Simulation summary

Q: What does DD-PBE0 on HSE06 geometries give for Zr-site Pd (Pd$_{Zr}$) in monoclinic O$_{2}$Zr (charge -1, spin 1/2, about C1 symmetry, nucleus: Zr with 7 O at 2.00 to 2.32 Å, 3.94 Å from the atom with the most spin) (remark: not checked against measurements)?
A: The quadrupole coupling eQVzz/h of ⁹¹Zr is -31.6 MHz.

Task: estimate the r²SCAN on HSE06 geometries result for the Al–W complex (Al$_{Zr}$–W$_{Hf}$) in HfO$_{4}$Zr [Pc] (polar orthorhombic phase, Hf and Zr in alternate (001) planes, charge -3, spin 1, about C1 symmetry, nucleus: Zr with 7 O at 2.06 to 2.45 Å and 1 W at 2.77 Å, 2.77 Å from the atom with the most spin) (remark: not checked against measurements).
Answer: quadrupole coupling eQVzz/h of ⁹¹Zr 31.3 MHz

Task: estimate the HSE06 result for a vacancy of O next to a vacancy of O in ZrSiO4 [I41/amd] (charge +1, spin 1/2, about C2v symmetry, nucleus: Zr with 6 O at 2.11 to 2.23 Å, 2.95 Å from the atom with the most spin) (remark: not checked against measurements).
Answer: quadrupole coupling eQVzz/h of ⁹¹Zr -39.9 MHz and field-gradient asymmetry η 0.82

Q: What does HSE06 give for Si on Al's site next to Zr on Al's site in wurtzite AlN [P63mc] (charge 0, spin 1, about C1 symmetry, nucleus: Zr with 5 N at 2.12 to 2.67 Å, part of the defect and with the most spin) (remark: not checked against measurements)?
A: The quadrupole coupling eQVzz/h of ⁹¹Zr is 15.7 MHz and the field-gradient asymmetry η is 0.76.